Simulation summary

ωB97M-V/SMD//B3LYP-D4 run on the first transition state in the aqueous cleavage of the Ge-Te bond of GeH2(OH)-TeGeH3 (a cluster model of GeTe) by acid hydrolysis with H3O⁺, 3 further explicit waters, etchant at 1 mol/L, direct path with no adduct; at this point: 3 H transfers finished: Wiberg bond index (WBI) for the Ge-Te bond to the departing group = 0.89, IAO charge on the central Ge atom = 0.81 e, partial charge on the leaving tellurium from intrinsic atomic orbital analysis = 0.24 e